formula & space group & theory & ratio of the second-largest to the largest principal plasma energy & planar-surface αs [%] & T_vis (daylight, 10 nm thick film) [%] & plasmonic FOM (−Re ε/Im ε) at 633 nm & reflectivity R(λ = 633 nm) [%] & difference in reflectivity between polarization directions at a wavelength of 633 nm [points] \\
\hline
NbTeS4 & P21/c & r²SCAN & 0.96 & 51 & 81 & 0.00 & 51 & 42 \\